DFT results

WNb3S8 (C2/m, no. 12) | rVV10 (remark: doubtful: the cell and its end members may not have kept one structure) | energy of mixing from NbS2 and WS2 in the P-3m1 structure: 2.168 meV/atom
WNbS4 (P2/m, no. 10) | SevenNet-l3i5 (machine-learned potential) (remark: doubtful: it includes the strain energy of another functional's geometry) | energy of mixing from NbS2 and WS2 in the P-3m1 structure: 16.62 meV/atom